At the rev-vdW-DF2 level, SrGe2I6 in C2/m (remark: without LO-TO splitting) shows a highest zone-center phonon of 160 cm⁻¹. According to r²SCAN, the (100) surface of PtNi6Zn2 in C2/m (11.3 Å film) has a mean distance to the nearest neighbour of 2.443 Å, a distance between the film's outermost nuclei of 10.14 Å and a shortest distance between two atoms of 2.333 Å. According to PBEsol, ordered Hf1.5Ti1.5CN2 in P4mm has a density of states within about 0.4 eV of the Fermi level of 0.296 states/eV per atom. At the HISS level, the TaPd(110) surface in P4/mmm (thickness t = 3.9 Å) (remark: doubtful: it includes the strain energy of another functional's geometry) shows a surface energy of 2.4 J/m². At the HSE06 level, a lead substitutional on arsenic (PbAs) (site 1 of 3) in Y2IrNi3As4 in P-4m2 (1 of 16 replaced) shows a substitution energy of 1.9 eV. According to r²SCAN, Sc3In3Sb2Te4 in P-1 (remark: doubtful: the cell and its end members may not have kept one structure) has an energy of mixing from Sc3SbTe2 and In3SbTe2 in the C2/c structure of -10.72 meV/atom. According to HISS, BaCoTe2O8 in C2/m has a largest spin moment on one atom of 2.680 μB. According to HSE06, the HNiOCl(010) surface in R3m (thickness t = 6.5 Å) (remark: doubtful: the result may have an error that comes from the set-up or the analysis) has a largest spin moment on one atom of 1.709 μB. According to r²SCAN, a sheet of CuZnBi in Cmcm (1 layer) (remark: doubtful: it includes the strain energy of another functional's geometry) has a formation energy of 0.0 eV per atom. According to r²SCAN, an arsenic substitutional on tin (AsSn) in LaScNi2Sn2 in P-3m1 (12.5% As-doped) has a lattice constant a of 4.405 Å, a lattice constant c of 7.333 Å, a mean distance from the doped site to its 10 nearest neighbours of 2.844 Å and a change in volume per atom of -1.940 %. At the optB88-vdW level, a freestanding sheet of SnHfSe3 in P21/m (1 ML) shows a formation energy of -1.0 eV per atom. At the PBEsol level, CsRbInBiI6 in R3 shows a volume of 47 Å³ per atom.